fluorite ThO2 / DFT (PBEsol) / computed minimum vertical band gap: 4.506 eV; vs measured: band gap = 5.75 eV
KB2SbO6 (#148) / DFT (PBEsol) (remark: without LO-TO splitting) / highest phonon wavenumber at q = 0 (without LO–TO splitting): 1225 cm^-1
Lu3HfPd4 (#8), +0.8% strain applied along the [001] axis / DFT (PBEsol) (remark: without LO-TO splitting) / highest phonon wavenumber at q = 0 (without LO–TO splitting): 165 cm^-1
BeCd3S4 (#215) / HSE06 hybrid DFT / computed E_g: 2.8 eV
LiBeAs (#129), biaxially strained by +3% in the (100) plane / DFT (PBEsol) (remark: without LO-TO splitting) / highest phonon wavenumber at q = 0 (without LO–TO splitting): 547 cm^-1
Mg4ZnCu3 (#123) / r2SCAN meta-GGA / mass per unit volume: 4.682 g cm⁻³ / ⟨d_NN⟩: 2.719 angstrom / lattice parameter a: 4.431 angstrom / unit-cell edge length c: 6.381 angstrom / mean Zn-site bond distance (CN = 8): 2.753 angstrom
C16 Zr2Ni (#140), +0.75% strain applied along the [110] axis / PBEsol+DMFT / maximum long-time d-shell magnetic moment in the paramagnetic phase: 0.034 μB / largest equal-time local magnetic moment of any d shell: 1.038 μB / effective mass enhancement: 1.051
La3YO (Pm-3m), at 1.5 GPa / HSE06 hybrid DFT (remark: without LO-TO splitting) / highest phonon wavenumber at q = 0 (without LO–TO splitting): 281 cm^-1
VAu (#129), lattice parameters set to TiAu values / r2SCAN meta-GGA / net spin moment: 0.5 μ_B/atom
Zr2ZnN (#166) / HSE06 hybrid DFT / average DOS within approximately ±0.2 eV of the Fermi level: 0.358 states/eV per atom / average electron speed at the Fermi level: 5.142 10⁵ m/s
Fe2Co (Cmmm) / HSE06 hybrid DFT / computed E_g: 0.0 eV
Nb2PbC (P63/mmc) / PET-OMat-S (machine-learned potential) / B_0: 131 GPa
ZnCd2Ge3As6 (C2) / HSE06 hybrid DFT / V/N: 25 Å³ per atom
Ag2CoSnS4 (#121), biaxially strained by +1.6% in the (100) plane / r2SCAN meta-GGA / maximum phonon frequency at Γ (simulation cell): 342.8 cm^-1 / largest atomic spin magnetic moment: 2.378 μB / E_strained − E_unstrained: 1.676 meV/atom / average in-plane stress (σ_xx + σ_yy)/2 (tensile > 0): 0.741 GPa
V3WRu2 (#123) / HSE06 hybrid DFT / computed E_g: 0.0 eV
In4Al3P4Sb3 (R3m) / r2SCAN meta-GGA / V/N: 27 Å³ per atom